According to r2SCAN+rVV10, Ca8Bi5Sb [I-4] has a states at the Fermi level of 0.68 per eV per atom.